formula; system; functional; remark; result
LiF(100); ligand transfer F* + Hhfac → hfac* + HF, which hands hfac to a top Li atom (originally bonded to 5 F), 1.18 nm² cell; r²SCAN+rVV10; not checked against measurements; "adsorption energy before reaction (negative if bound) -0.82 eV; reaction energy (from the separated reactants to the separated products, in the surface's lowest form found) 0.64 eV"
Ge(111) with each top-layer Ge atom bearing one H; reaction Ge-H* + AlMe3 → Ge-AlMe2* + CH4 (ligand exchange on a hydrogen-ended surface), slab model with a 1.25 nm² lateral cell; ωB97M-V//r²SCAN+rVV10 with a CCSD(T) cluster correction; not checked against measurements; "adsorption energy before reaction (negative if bound) -0.46 eV; reaction energy (from the separated reactants to the separated products) -0.95 eV; reaction energy (from the separated reactants to the adsorbed products, before desorption) -1.14 eV; desorption energy of the gaseous product 0.18 eV"